DFT results

Formula	Symmetry	Theory	Result	measured
Be2B2O5	C2	DFT-r2SCAN	ρ_calc 3.20 g/cm3; E_compound − E_competing phases 91 meV per atom; cohesive energy 6.43 eV per atom	-
wurtzite mercury selenide	-	DFT-r2SCAN	bulk modulus K 50 GPa	HgSe (zincblende, F-43m): bulk modulus 51.7 GPa